Computed values

tetragonal Si (P4$_1$2$_1$2, tetragonal) was studied in r2SCAN, with faces that PET-OMat relaxed and DFT didn't, where its E$_{form}$ (5 nm NP, MLFF-only slab relaxation) equals 0.254 eV per atom.